Calculated properties

r²SCAN+rVV10 run on clean Al(111) surface, surface Al atom (bonded to 9 Al, and to Cl of the adsorbate; 0.1 Å above the adsorbate-free surface's top heavy atom; one of 2 alike) beside intact adsorbed BCl3, coverage 0.91 per nm² finished: shortest Al–Al bond length = 2.78 Å, length of the longest aluminum–aluminum bond = 2.94 Å, length of the Al-Cl bond to the adsorbed species = 2.47 Å